Simulation summary

## adsorbate-free Pt (111) facet, intact adsorbed acetic acid, coverage 0.94 per nm²
r2SCAN on r2SCAN+rVV10 geometries results
adsorbate-modified work function: 4.71 eV